scalar-relativistic r2SCAN predicts that a pair of neutral B and Cu atoms in vacuum (lowest electronic state found, classical scattering by the repulsive part of the potential, Cu striking B at rest, by laboratory energy) (remark: not checked against measurements) has a nuclear stopping cross-section εn at an incident energy of 688 eV of 305 eV Å², a nuclear stopping cross-section εn at an incident energy of 2064 eV of 520 eV Å², a nuclear stopping cross-section εn at an incident energy of 6878 eV of 780 eV Å² and a nuclear stopping cross-section εn at an incident energy of 20635 eV of 942 eV Å². scalar-relativistic r2SCAN gives a pair of neutral Rh and I atoms in vacuum (lowest electronic state found, classical scattering by the repulsive part of the potential, I striking Rh at rest, by laboratory energy) (remark: not checked against measurements) a nuclear stopping cross-section εn at an incident energy of 223 eV of 591 eV Å², a nuclear stopping cross-section εn at an incident energy of 670 eV of 1170 eV Å², a nuclear stopping cross-section εn at an incident energy of 2233 eV of 2180 eV Å² and a nuclear stopping cross-section εn at an incident energy of 6700 eV of 3570 eV Å². scalar-relativistic r2SCAN gives a pair of neutral Cu and Mo atoms in vacuum (lowest electronic state found, classical scattering by the repulsive part of the potential, Cu striking Mo at rest, by laboratory energy) (remark: not checked against measurements) a nuclear stopping cross-section εn at an incident energy of 166 eV of 310 eV Å², a nuclear stopping cross-section εn at an incident energy of 499 eV of 587 eV Å², a nuclear stopping cross-section εn at an incident energy of 1662 eV of 1100 eV Å² and a nuclear stopping cross-section εn at an incident energy of 4987 eV of 1790 eV Å². scalar-relativistic r2SCAN gives a pair of neutral Al and In atoms in vacuum (lowest electronic state found, classical scattering by the repulsive part of the potential, Al striking In at rest, by laboratory energy) (remark: not checked against measurements) a nuclear stopping cross-section εn at an incident energy of 123 eV of 144 eV Å², a nuclear stopping cross-section εn at an incident energy of 370 eV of 263 eV Å², a nuclear stopping cross-section εn at an incident energy of 1235 eV of 439 eV Å² and a nuclear stopping cross-section εn at an incident energy of 3705 eV of 627 eV Å². scalar-relativistic r2SCAN predicts that a pair of neutral V and Mn atoms in vacuum (lowest electronic state found, classical scattering by the repulsive part of the potential, V striking Mn at rest, by laboratory energy) (remark: not checked against measurements) has a nuclear stopping cross-section εn at an incident energy of 193 eV of 264 eV Å², a nuclear stopping cross-section εn at an incident energy of 578 eV of 506 eV Å², a nuclear stopping cross-section εn at an incident energy of 1927 eV of 950 eV Å² and a nuclear stopping cross-section εn at an incident energy of 5782 eV of 1440 eV Å². scalar-relativistic r2SCAN predicts that an isolated pair of neutral Fe and Y atoms (lowest electronic state found, classical scattering by the repulsive part of the potential, Y striking Fe at rest, by laboratory energy) (remark: not checked against measurements) has a nuclear stopping cross-section εn at an incident energy of 259 eV of 437 eV Å², a nuclear stopping cross-section εn at an incident energy of 778 eV of 858 eV Å², a nuclear stopping cross-section εn at an incident energy of 2592 eV of 1640 eV Å² and a nuclear stopping cross-section εn at an incident energy of 7776 eV of 2530 eV Å². scalar-relativistic r2SCAN predicts that a pair of neutral Ar and Tc atoms in vacuum (lowest electronic state found, classical scattering by the repulsive part of the potential, Tc striking Ar at rest, by laboratory energy) (remark: not checked against measurements) has a nuclear stopping cross-section εn at an incident energy of 345 eV of 563 eV Å², a nuclear stopping cross-section εn at an incident energy of 1035 eV of 1030 eV Å², a nuclear stopping cross-section εn at an incident energy of 3451 eV of 1800 eV Å² and a nuclear stopping cross-section εn at an incident energy of 10353 eV of 2610 eV Å². scalar-relativistic r2SCAN predicts that a pair of neutral Cu and Ga atoms in vacuum (lowest electronic state found, classical scattering by the repulsive part of the potential, Cu striking Ga at rest, by laboratory energy) (remark: not checked against measurements) has a nuclear stopping cross-section εn at an incident energy of 191 eV of 340 eV Å², a nuclear stopping cross-section εn at an incident energy of 573 eV of 649 eV Å², a nuclear stopping cross-section εn at an incident energy of 1911 eV of 1160 eV Å² and a nuclear stopping cross-section εn at an incident energy of 5734 eV of 1760 eV Å². scalar-relativistic r2SCAN gives an isolated pair of neutral Mg and W atoms (lowest electronic state found, classical scattering by the repulsive part of the potential, W striking Mg at rest, by laboratory energy) (remark: not checked against measurements) a nuclear stopping cross-section εn at an incident energy of 856 eV of 679 eV Å², a nuclear stopping cross-section εn at an incident energy of 2569 eV of 1200 eV Å², a nuclear stopping cross-section εn at an incident energy of 8564 eV of 2030 eV Å² and a nuclear stopping cross-section εn at an incident energy of 25692 eV of 3070 eV Å². scalar-relativistic r2SCAN predicts that an isolated pair of neutral He and Ge atoms (lowest electronic state found, classical scattering by the repulsive part of the potential, Ge striking He at rest, by laboratory energy) (remark: not checked against measurements) has a nuclear stopping cross-section εn at an incident energy of 1915 eV of 254 eV Å², a nuclear stopping cross-section εn at an incident energy of 5744 eV of 361 eV Å², a nuclear stopping cross-section εn at an incident energy of 19146 eV of 455 eV Å² and a nuclear stopping cross-section εn at an incident energy of 57437 eV of 496 eV Å². scalar-relativistic r2SCAN gives a pair of neutral F and Ne atoms in vacuum (lowest electronic state found, classical scattering by the repulsive part of the potential, Ne striking F at rest, by laboratory energy) (remark: not checked against measurements) a nuclear stopping cross-section εn at an incident energy of 206 eV of 167 eV Å², a nuclear stopping cross-section εn at an incident energy of 619 eV of 266 eV Å², a nuclear stopping cross-section εn at an incident energy of 2062 eV of 394 eV Å² and a nuclear stopping cross-section εn at an incident energy of 6187 eV of 441 eV Å². scalar-relativistic r2SCAN gives an isolated pair of neutral Sn and Lu atoms (lowest electronic state found, classical scattering by the repulsive part of the potential, Sn striking Lu at rest, by laboratory energy) (remark: not checked against measurements) a nuclear stopping cross-section εn at an incident energy of 168 eV of 444 eV Å², a nuclear stopping cross-section εn at an incident energy of 504 eV of 851 eV Å², a nuclear stopping cross-section εn at an incident energy of 1678 eV of 1620 eV Å² and a nuclear stopping cross-section εn at an incident energy of 5035 eV of 2750 eV Å². scalar-relativistic r2SCAN gives a pair of neutral Kr and Hf atoms in vacuum (lowest electronic state found, classical scattering by the repulsive part of the potential, Hf striking Kr at rest, by laboratory energy) (remark: not checked against measurements) a nuclear stopping cross-section εn at an incident energy of 313 eV of 695 eV Å², a nuclear stopping cross-section εn at an incident energy of 939 eV of 1300 eV Å², a nuclear stopping cross-section εn at an incident energy of 3130 eV of 2400 eV Å² and a nuclear stopping cross-section εn at an incident energy of 9390 eV of 4010 eV Å². scalar-relativistic r2SCAN gives a pair of neutral Ca and Ba atoms in vacuum (lowest electronic state found, classical scattering by the repulsive part of the potential, Ba striking Ca at rest, by laboratory energy) (remark: not checked against measurements; the basis may hold a barely bound electron too tightly) a nuclear stopping cross-section εn at an incident energy of 4426 eV of 2290 eV Å² and a nuclear stopping cross-section εn at an incident energy of 13279 eV of 3440 eV Å². scalar-relativistic r2SCAN predicts that an isolated pair of neutral Hg and Tl atoms (lowest electronic state found, classical scattering by the repulsive part of the potential, Tl striking Hg at rest, by laboratory energy) (remark: not checked against measurements) has a nuclear stopping cross-section εn at an incident energy of 202 eV of 636 eV Å², a nuclear stopping cross-section εn at an incident energy of 606 eV of 1270 eV Å², a nuclear stopping cross-section εn at an incident energy of 2019 eV of 2480 eV Å² and a nuclear stopping cross-section εn at an incident energy of 6057 eV of 4280 eV Å². scalar-relativistic r2SCAN predicts that a pair of neutral Xe and Ta atoms in vacuum (lowest electronic state found, classical scattering by the repulsive part of the potential, Xe striking Ta at rest, by laboratory energy) (remark: not checked against measurements) has a nuclear stopping cross-section εn at an incident energy of 173 eV of 505 eV Å², a nuclear stopping cross-section εn at an incident energy of 518 eV of 957 eV Å², a nuclear stopping cross-section εn at an incident energy of 1726 eV of 1790 eV Å² and a nuclear stopping cross-section εn at an incident energy of 5177 eV of 3020 eV Å². scalar-relativistic r2SCAN gives a pair of neutral Ti and Mn atoms in vacuum (lowest electronic state found, classical scattering by the repulsive part of the potential, Mn striking Ti at rest, by laboratory energy) (remark: not checked against measurements) a nuclear stopping cross-section εn at an incident energy of 215 eV of 297 eV Å², a nuclear stopping cross-section εn at an incident energy of 644 eV of 565 eV Å², a nuclear stopping cross-section εn at an incident energy of 2148 eV of 1050 eV Å² and a nuclear stopping cross-section εn at an incident energy of 6443 eV of 1560 eV Å². scalar-relativistic r2SCAN predicts that a pair of neutral Ir and Tl atoms in vacuum (lowest electronic state found, classical scattering by the repulsive part of the potential, Tl striking Ir at rest, by laboratory energy) (remark: not checked against measurements) has a nuclear stopping cross-section εn at an incident energy of 206 eV of 612 eV Å², a nuclear stopping cross-section εn at an incident energy of 619 eV of 1230 eV Å², a nuclear stopping cross-section εn at an incident energy of 2063 eV of 2410 eV Å² and a nuclear stopping cross-section εn at an incident energy of 6190 eV of 4210 eV Å². scalar-relativistic r2SCAN gives an isolated pair of neutral Nb and Cs atoms (lowest electronic state found, classical scattering by the repulsive part of the potential, Nb striking Cs at rest, by laboratory energy) (remark: not checked against measurements) a nuclear stopping cross-section εn at an incident energy of 170 eV of 477 eV Å², a nuclear stopping cross-section εn at an incident energy of 510 eV of 894 eV Å², a nuclear stopping cross-section εn at an incident energy of 1699 eV of 1600 eV Å² and a nuclear stopping cross-section εn at an incident energy of 5097 eV of 2580 eV Å². scalar-relativistic r2SCAN gives a pair of neutral Ti and Zn atoms in vacuum (lowest electronic state found, classical scattering by the repulsive part of the potential, Ti striking Zn at rest, by laboratory energy) (remark: not checked against measurements) a nuclear stopping cross-section εn at an incident energy of 173 eV of 290 eV Å², a nuclear stopping cross-section εn at an incident energy of 520 eV of 515 eV Å², a nuclear stopping cross-section εn at an incident energy of 1732 eV of 890 eV Å² and a nuclear stopping cross-section εn at an incident energy of 5196 eV of 1380 eV Å². scalar-relativistic r2SCAN gives an isolated pair of neutral Ag and Cd atoms (lowest electronic state found, classical scattering by the repulsive part of the potential, Ag striking Cd at rest, by laboratory energy) (remark: not checked against measurements) a nuclear stopping cross-section εn at an incident energy of 196 eV of 526 eV Å², a nuclear stopping cross-section εn at an incident energy of 588 eV of 1010 eV Å², a nuclear stopping cross-section εn at an incident energy of 1960 eV of 1870 eV Å² and a nuclear stopping cross-section εn at an incident energy of 5879 eV of 3090 eV Å². scalar-relativistic r2SCAN gives a pair of neutral Be and Cu atoms in vacuum (lowest electronic state found, classical scattering by the repulsive part of the potential, Be striking Cu at rest, by laboratory energy) (remark: not checked against measurements) a nuclear stopping cross-section εn at an incident energy of 114 eV of 41.9 eV Å², a nuclear stopping cross-section εn at an incident energy of 343 eV of 68.1 eV Å², a nuclear stopping cross-section εn at an incident energy of 1142 eV of 95.4 eV Å² and a nuclear stopping cross-section εn at an incident energy of 3425 eV of 114 eV Å². scalar-relativistic r2SCAN gives a pair of neutral Nb and Pt atoms in vacuum (lowest electronic state found, classical scattering by the repulsive part of the potential, Pt striking Nb at rest, by laboratory energy) (remark: not checked against measurements) a nuclear stopping cross-section εn at an incident energy of 310 eV of 668 eV Å², a nuclear stopping cross-section εn at an incident energy of 930 eV of 1350 eV Å², a nuclear stopping cross-section εn at an incident energy of 3100 eV of 2680 eV Å² and a nuclear stopping cross-section εn at an incident energy of 9299 eV of 4500 eV Å². scalar-relativistic r2SCAN gives a pair of neutral Na and Cs atoms in vacuum (lowest electronic state found, classical scattering by the repulsive part of the potential, Na striking Cs at rest, by laboratory energy) (remark: not checked against measurements; the basis may hold a barely bound electron too tightly) a nuclear stopping cross-section εn at an incident energy of 3519 eV of 467 eV Å². scalar-relativistic r2SCAN predicts that a pair of neutral Ti and Cd atoms in vacuum (lowest electronic state found, classical scattering by the repulsive part of the potential, Cd striking Ti at rest, by laboratory energy) (remark: not checked against measurements) has a nuclear stopping cross-section εn at an incident energy of 335 eV of 601 eV Å², a nuclear stopping cross-section εn at an incident energy of 1005 eV of 1090 eV Å², a nuclear stopping cross-section εn at an incident energy of 3348 eV of 1960 eV Å² and a nuclear stopping cross-section εn at an incident energy of 10045 eV of 3020 eV Å². scalar-relativistic r2SCAN predicts that a pair of neutral Te and Re atoms in vacuum (lowest electronic state found, classical scattering by the repulsive part of the potential, Te striking Re at rest, by laboratory energy) (remark: not checked against measurements) has a nuclear stopping cross-section εn at an incident energy of 169 eV of 467 eV Å², a nuclear stopping cross-section εn at an incident energy of 506 eV of 911 eV Å², a nuclear stopping cross-section εn at an incident energy of 1685 eV of 1740 eV Å² and a nuclear stopping cross-section εn at an incident energy of 5056 eV of 2940 eV Å². scalar-relativistic r2SCAN gives a pair of neutral Sn and La atoms in vacuum (lowest electronic state found, classical scattering by the repulsive part of the potential, Sn striking La at rest, by laboratory energy) (remark: not checked against measurements) a nuclear stopping cross-section εn at an incident energy of 185 eV of 558 eV Å², a nuclear stopping cross-section εn at an incident energy of 556 eV of 1040 eV Å², a nuclear stopping cross-section εn at an incident energy of 1855 eV of 1940 eV Å² and a nuclear stopping cross-section εn at an incident energy of 5564 eV of 3120 eV Å². scalar-relativistic r2SCAN predicts that a pair of neutral Ne and Kr atoms in vacuum (lowest electronic state found, classical scattering by the repulsive part of the potential, Kr striking Ne at rest, by laboratory energy) (remark: this method missed its lab check on noble gases' repulsion below 80 eV) has a nuclear stopping cross-section εn at an incident energy of 515 eV of 493 eV Å², a nuclear stopping cross-section εn at an incident energy of 1546 eV of 844 eV Å², a nuclear stopping cross-section εn at an incident energy of 5153 eV of 1370 eV Å² and a nuclear stopping cross-section εn at an incident energy of 15458 eV of 1850 eV Å². scalar-relativistic r2SCAN gives a pair of neutral Tc and Hg atoms in vacuum (lowest electronic state found, classical scattering by the repulsive part of the potential, Tc striking Hg at rest, by laboratory energy) (remark: not checked against measurements) a nuclear stopping cross-section εn at an incident energy of 149 eV of 359 eV Å², a nuclear stopping cross-section εn at an incident energy of 446 eV of 692 eV Å², a nuclear stopping cross-section εn at an incident energy of 1488 eV of 1350 eV Å² and a nuclear stopping cross-section εn at an incident energy of 4464 eV of 2280 eV Å². scalar-relativistic r2SCAN gives an isolated pair of neutral B and Ag atoms (lowest electronic state found, classical scattering by the repulsive part of the potential, B striking Ag at rest, by laboratory energy) (remark: not checked against measurements) a nuclear stopping cross-section εn at an incident energy of 110 eV of 42.9 eV Å², a nuclear stopping cross-section εn at an incident energy of 330 eV of 76.0 eV Å², a nuclear stopping cross-section εn at an incident energy of 1100 eV of 117 eV Å² and a nuclear stopping cross-section εn at an incident energy of 3301 eV of 151 eV Å². scalar-relativistic r2SCAN gives a pair of neutral F and In atoms in vacuum (lowest electronic state found, classical scattering by the repulsive part of the potential, F striking In at rest, by laboratory energy) (remark: not checked against measurements) a nuclear stopping cross-section εn at an incident energy of 117 eV of 90.7 eV Å², a nuclear stopping cross-section εn at an incident energy of 350 eV of 160 eV Å², a nuclear stopping cross-section εn at an incident energy of 1165 eV of 265 eV Å² and a nuclear stopping cross-section εn at an incident energy of 3496 eV of 368 eV Å². scalar-relativistic r2SCAN gives an isolated pair of neutral Ru and Ba atoms (lowest electronic state found, classical scattering by the repulsive part of the potential, Ru striking Ba at rest, by laboratory energy) (remark: not checked against measurements) a nuclear stopping cross-section εn at an incident energy of 174 eV of 435 eV Å², a nuclear stopping cross-section εn at an incident energy of 521 eV of 882 eV Å², a nuclear stopping cross-section εn at an incident energy of 1736 eV of 1680 eV Å² and a nuclear stopping cross-section εn at an incident energy of 5208 eV of 2740 eV Å².